{"compound": "ZnInAsTe", "space_group": "Pmn21, No. 31", "method": "r²SCAN+rVV10", "density [g/cm³]": 5.65, "energy above competing phases [meV/atom]": 8, "cohesive energy [eV/atom]": 2.91}
{"compound": "Zr3Ni6Be2", "space_group": "Im-3m, No. 229", "method": "r2SCAN", "density [g/cm³]": 7.42, "energy above competing phases [meV/atom]": 7, "cohesive energy [eV/atom]": 5.22, "states at Fermi level [per eV per atom]": 0.60}